{"compound": "Sr3ZnBi2O9", "space_group": "P-3m1", "method": "PBEsol", "atomic volume [A^3/atom]": 14.0}